* Co1 Ni3 (space group I4/mmm): LDA net spin moment 0.85 μ_B/atom; vs experimental value: Co0.25Ni0.75 (alloy, fcc, Fm-3m): saturation moment per atom = 0.876 μB (298 K)
* KLiHgAs (space group R3m): LDA electronic density of states near the Fermi level (within about 0.2 eV) 0.610 states/eV per atom, mean carrier speed at the Fermi energy 3.039 10⁵ m/s
* C$_{6}$H$_{5}$I$_{2}$N (space group P2$_{1}$2$_{1}$2$_{1}$), +2% isotropic strain within the (010) plane: CHGNet 0.3.0+D3(BJ) (machine-learned potential) (remark: doubtful: it relaxed to a cell whose proportions differ from the given one's by over 8%) energy relative to the unstrained structure 0.292 meV per atom, average in-plane stress (tensile positive) 0.167 GPa
* As1 Hf1 Sb1 Zr1 (space group P-3m1): PET-OMat-S (machine-learned potential) formation energy -0.87 eV/atom
* Cu1 O1 (space group Cmce), using the SnO cell parameters: LDA (remark: doubtful: it relaxed to a cell whose proportions differ from the given one's by over 8%) calculated bandgap energy 0.00 eV
* Al6N2P3As (space group Cm): r²SCAN volume per atom 16.8 Å^3/atom
* InGaPAs (space group Pmm2), -0.8% biaxial strain in the (001) plane: GGA-PBEsol volume per atom 23.8 Å^3/atom
* BaYSe2Cl (space group P4/mmm): GGA-PBEsol wavenumber of the lowest-lying optical phonon at the Brillouin zone centre (negative if imaginary) -51.56 1/cm, orientationally averaged electronic relative permittivity ε$_{r}$,∞ 6.213, orientationally averaged refractive index in the long-wavelength limit 2.493
* Fe4 Ga1 Sc1 (space group F-43m), noncoplanar tetrahedral spin state: GGA-PBEsol electronic density of states near the Fermi level (within about 0.2 eV) 1.166 states/eV per atom, max. atomic spin moment m$_{s}$ 1.261 μ_B, energy referenced to the calculation started from parallel spins 138.8 meV per Fe atom
* Ag3 Se4 Zr1 (space group Pmm2): GGA-PBEsol volume per atom 25.7 Å^3/atom
* F6 H8 N2 Ti1 (space group P-3m1): HSE06+D3 (remark: doubtful) reciprocal of the direction-averaged inverse hole effective mass 5.281 m0
* Ag2 Bi1 In5 Ni2 (space group P3m1): GGA-PBEsol formation energy -0.01 eV/atom
* Cd3 Mg2 Se4 Te1 (space group Imm2), using the Mg$_{2}$Zn$_{3}$Se$_{4}$Te cell parameters: HSE calculated E$_{g}$^dir 2.133 eV
* Pt4NiAg (space group P4/mmm), spins ferromagnetic: BEEF-vdW electronic density of states near the Fermi level (within about 0.4 eV) 1.151 states/eV per atom, near-E$_{F}$ spin polarization -18.40 %, max. atomic spin moment m$_{s}$ 0.818 μ_B
* C4 Cl4 S3 (space group P-1), -0.75% isotropic strain within the (001) plane: MACE-MPA-0+D3(BJ) (machine-learned potential) (remark: doubtful: it relaxed to a cell whose proportions differ from the given one's by over 8%) energy relative to the unstrained structure -0.133 meV per atom, average in-plane stress (tensile positive) -0.016 GPa
* Al3NbMo4 (space group P4/mmm), -1.5% biaxial strain in the (100) plane: GGA-PBEsol electronic density of states near the Fermi level (within about 0.2 eV) 0.610 states/eV per atom, energy relative to the unstrained structure 9.749 meV per atom, average in-plane stress (tensile positive) -6.680 GPa